{"formula": "Mg2MnRh3 intermetallic", "sg": "P4/mmm", "xc": "PBEsol", "a-axis lattice constant [Å]": 3.036, "c-axis length [Å]": 9.188}